Calculated properties

Q: What does vdW-DF-C09 give for an YScIr(001) slab in Pnma (film thickness 17.1 Å)?
A: The density of states within about 0.2 eV of the Fermi level is 0.939 states/eV per atom.

Q: What does DFT (PBEsol) give for a CrRh2(001) slab in I4_1/amd (film thickness 11.3 Å)?
A: The density of states within about 0.2 eV of the Fermi level is 1.168 states/eV per atom, the spin polarisation near the Fermi level is 39.36 % and the largest spin moment on one atom is 2.679 μB.

Q: What does r2SCAN meta-GGA give for a ZrTiN(010) slab in C2/m (film thickness 7.9 Å)?
A: The density of states within about 0.2 eV of the Fermi level is 0.747 states/eV per atom.

Q: What does r2SCAN meta-GGA give for a two-dimensional structure of VSnS2Se2 in Pm (1-layer slab)?
A: The density of states within about 0.2 eV of the Fermi level is 0.317 states/eV per atom, the spin polarisation near the Fermi level is 60.43 % and the largest spin moment on one atom is 1.305 μB.

Q: What does HSE06 hybrid DFT give for a Mg4La2PtAg(110) slab in Amm2 (film thickness 7.8 Å)?
A: The density of states within about 0.2 eV of the Fermi level is 0.575 states/eV per atom.

Q: What does HSE06 hybrid DFT give for a W3Mo2Ni(010) slab in Amm2 (film thickness 6.4 Å)?
A: The density of states within about 0.2 eV of the Fermi level is 0.491 states/eV per atom.

Task: estimate the r2SCAN meta-GGA result for a Cu6Zn(10-11) slab in R-3 (film thickness 12.7 Å).
Answer: density of states within about 0.2 eV of the Fermi level 0.297 states/eV per atom

Q: What does HSE06 hybrid DFT give for Mg3Pd in P6_3/mmc?
A: The density of states within about 0.2 eV of the Fermi level is 0.388 states/eV per atom.

Q: What does r2SCAN meta-GGA give for a CaPdPtGe2(100) slab in P4/nmm (film thickness 8.6 Å)?
A: The density of states within about 0.2 eV of the Fermi level is 0.517 states/eV per atom.

Task: estimate the HSE06 hybrid DFT result for a Ti4InGeN2(11-20) slab in P-6m2 (film thickness 7.6 Å).
Answer: density of states within about 0.2 eV of the Fermi level 0.373 states/eV per atom

Task: estimate the HSE06 hybrid DFT result for a Sc4Zn3Al(11-20) slab in R-3m (film thickness 7.0 Å).
Answer: density of states within about 0.2 eV of the Fermi level 0.648 states/eV per atom

Task: estimate the r2SCAN+rVV10+SOC result for Sc2PdAg in Fm-3m.
Answer: density of states within about 0.2 eV of the Fermi level 0.687 states/eV per atom and mean Fermi velocity 5.350 10⁵ m/s

Q: What does DFT (PBEsol) give for the (10-10) surface of Sc4RhCu2Ga in R-3m (4.0 Å film)?
A: The density of states within about 0.2 eV of the Fermi level is 1.027 states/eV per atom.

Task: estimate the r2SCAN+D3(BJ)-ATM result for the (110) surface of Y4AgZn in P4/mmm (10.0 Å film).
Answer: density of states within about 0.2 eV of the Fermi level 1.223 states/eV per atom

Q: What does rev-vdW-DF2 give for a sheet of NbPdTe2 in P21/c (1 layer)?
A: The density of states within about 0.2 eV of the Fermi level is 0.523 states/eV per atom.

Q: What does HSE06 hybrid DFT give for a Mg5Cu(10-10) slab in P-62m (film thickness 18.4 Å)?
A: The density of states within about 0.2 eV of the Fermi level is 0.333 states/eV per atom.

Task: estimate the MVS result for a SrMgLaIn(110) slab in P4mm (film thickness 8.4 Å).
Answer: density of states within about 0.2 eV of the Fermi level 0.594 states/eV per atom

Q: What does AM05 give for a FePtCu(100) slab in Imm2 (film thickness 6.7 Å)?
A: The density of states within about 0.2 eV of the Fermi level is 0.707 states/eV per atom, the spin polarisation near the Fermi level is -48.22 % and the largest spin moment on one atom is 3.162 μB.

Q: What does HSEsol give for the (100) surface of SrFeB in P4/nmm (5.5 Å film)?
A: The density of states within about 0.2 eV of the Fermi level is 0.317 states/eV per atom, the spin polarisation near the Fermi level is 34.63 % and the largest spin moment on one atom is 2.324 μB.

Task: estimate the optB88-vdW result for the (110) surface of GaSn2Sb in I-42d (6.7 Å film).
Answer: density of states within about 0.2 eV of the Fermi level 0.259 states/eV per atom

Task: estimate the r2SCAN meta-GGA result for a V5Ir(100) slab in Cmmm (film thickness 6.4 Å).
Answer: density of states within about 0.2 eV of the Fermi level 0.969 states/eV per atom

Q: What does HSE06 hybrid DFT give for a Sr2Ir2CuSi3(010) slab in Amm2 (film thickness 6.3 Å)?
A: The density of states within about 0.2 eV of the Fermi level is 0.442 states/eV per atom.

Q: What does r2SCAN+SOC give for the (010) surface of MnP-type IrSi in Pnma (9.7 Å film)?
A: The density of states within about 0.2 eV of the Fermi level is 0.453 states/eV per atom.

Q: What does r2SCAN+SOC give for a Zr2V3Ir(10-10) slab in P6_3/mmc (film thickness 4.4 Å)?
A: The density of states within about 0.2 eV of the Fermi level is 1.296 states/eV per atom.

Q: What does HSE12s+SOC give for the (110) surface of WMoGe2Si2 in P4/mmm (6.9 Å film)?
A: The density of states within about 0.2 eV of the Fermi level is 0.607 states/eV per atom.

Task: estimate the HISS result for the (100) surface of HfNb2Ga2 in P4/mbm (14.0 Å film).
Answer: density of states within about 0.2 eV of the Fermi level 0.615 states/eV per atom

Task: estimate the r2SCAN meta-GGA result for Ti3Se in Cmcm.
Answer: density of states within about 0.2 eV of the Fermi level 0.707 states/eV per atom

Task: estimate the EV93 result for the (101) surface of Mn3B2 in P4/mbm (7.7 Å film).
Answer: density of states within about 0.2 eV of the Fermi level 0.826 states/eV per atom, spin polarisation near the Fermi level 21.66 % and largest spin moment on one atom 3.174 μB

Task: estimate the HSE06 hybrid DFT result for the (110) surface of Ti4WCo3 in P4/mmm (8.5 Å film).
Answer: density of states within about 0.2 eV of the Fermi level 0.530 states/eV per atom

Q: What does DFT (PBEsol) give for a TaTi4C5(001) slab in I4/m (film thickness 4.3 Å)?
A: The density of states within about 0.2 eV of the Fermi level is 0.301 states/eV per atom.

Q: What does r2SCAN meta-GGA give for a Fe5O8(110) slab in C2/m (film thickness 9.5 Å)?
A: The density of states within about 0.2 eV of the Fermi level is 0.222 states/eV per atom, the spin polarisation near the Fermi level is -99.97 % and the largest spin moment on one atom is 3.986 μB.

Task: estimate the DFT-LDA result for a ZrTiSi4(100) slab in Pmma (film thickness 7.2 Å).
Answer: density of states within about 0.2 eV of the Fermi level 0.423 states/eV per atom